First-principles data

Q: What does GGA-PBE give for the (001) surface plane of VO₂(R) (thickness t = 5.7 Å)?
A: The average nearest-neighbor distance is 1.782 Å, the geometric slab thickness excluding atomic radii is 4.492 Å and the closest atom–atom distance is 1.750 Å.

Task: estimate the GGA-PBEsol result for B19 TiPt(001) surface (thickness t = 9.6 Å).
Answer: average nearest-neighbor distance 2.681 Å, geometric slab thickness excluding atomic radii 7.538 Å and closest atom–atom distance 2.668 Å

Q: What does GGA-PBEsol give for bcc Au(111) surface (thickness t = 5.6 Å)?
A: The average nearest-neighbor distance is 2.645 Å, the geometric slab thickness excluding atomic radii is 3.072 Å and the closest atom–atom distance is 2.645 Å.

Q: What does GGA-PBEsol give for B1 HfN(001) surface (thickness t = 9.0 Å)?
A: The average nearest-neighbor distance is 2.188 Å, the geometric slab thickness excluding atomic radii is 6.865 Å and the closest atom–atom distance is 2.122 Å.

Task: estimate the GGA-PBE result for the (11-20) surface of wurtzite InN (space group P63mc) (5.4 Å film).
Answer: average nearest-neighbor distance 2.114 Å, geometric slab thickness excluding atomic radii 3.674 Å and closest atom–atom distance 2.086 Å

Q: What does GGA-PBEsol give for orthorhombic CdAs(010) surface (space group Pbca, orthorhombic) (thickness t = 3.9 Å)?
A: The average nearest-neighbor distance is 2.563 Å, the geometric slab thickness excluding atomic radii is 2.031 Å and the closest atom–atom distance is 2.539 Å.

Q: What does r2SCAN meta-GGA give for the (010) surface of Ti3CN2 (space group Cmmm) (12.7 Å film)?
A: The average nearest-neighbor distance is 2.081 Å, the geometric slab thickness excluding atomic radii is 10.81 Å and the closest atom–atom distance is 2.004 Å.

Task: estimate the GGA-PBEsol result for a (110) film of HfCd (about 9 Å thick ({100} on the underlying cubic axes), with Tl for the outermost Cd).
Answer: average nearest-neighbor distance 3.015 Å, vertical distance between the top and bottom atoms 7.126 Å and minimum distance d_min from a substitution site to any atom in the rest of the slab 3.133 Å

Q: What does GGA-PBEsol give for delafossite AgInO₂(112̄0) surface (thickness t = 8.2 Å)?
A: The average nearest-neighbor distance is 2.063 Å, the geometric slab thickness excluding atomic radii is 6.570 Å and the closest atom–atom distance is 2.025 Å.

Q: What does GGA-PBEsol give for hexagonal ZrRu₂(101̄0) surface (space group P6₃/mmc, hexagonal) (thickness t = 8.9 Å)?
A: The average nearest-neighbor distance is 2.639 Å, the geometric slab thickness excluding atomic radii is 7.514 Å and the closest atom–atom distance is 2.393 Å.

Task: estimate the PBE+D3(BJ) result for a free-standing 2D crystal of rhombohedral GaS (space group R3̄m, rhombohedral) (2-layer stack).
Answer: average nearest-neighbor distance 2.345 Å, vertical distance between the top and bottom atoms 12.32 Å and average spacing between adjacent layers 7.700 Å

Q: What does GGA-PBEsol give for monoclinic ordered Hf₀.₅Zr₀.₅O₂(010) surface (space group P2₁/m, monoclinic) (thickness t = 5.4 Å)?
A: The average nearest-neighbor distance is 2.049 Å, the geometric slab thickness excluding atomic radii is 4.601 Å and the closest atom–atom distance is 1.959 Å.

Q: What does GGA-PBE give for the (010) surface of AgCuO2 (space group C2/m) (8.5 Å film)?
A: The average nearest-neighbor distance is 1.947 Å, the geometric slab thickness excluding atomic radii is 7.745 Å and the closest atom–atom distance is 1.837 Å.

Task: estimate the GGA-PBE result for the (110) surface of chalcopyrite CuGaS2 (space group I-42d) (9.5 Å film).
Answer: average nearest-neighbor distance 2.279 Å, geometric slab thickness excluding atomic radii 8.308 Å and closest atom–atom distance 2.218 Å

Q: What does GGA-PBEsol give for monoclinic NiCu(100) surface (space group C2/m, monoclinic) (thickness t = 8.1 Å)?
A: The average nearest-neighbor distance is 2.431 Å, the geometric slab thickness excluding atomic radii is 6.147 Å and the closest atom–atom distance is 2.395 Å.

Q: What does GGA-PBE give for orthorhombic W₂MoGe₂Si₄(010) surface (space group Imm2, orthorhombic) (thickness t = 14.7 Å)?
A: The average nearest-neighbor distance is 2.597 Å, the geometric slab thickness excluding atomic radii is 13.31 Å and the closest atom–atom distance is 2.525 Å.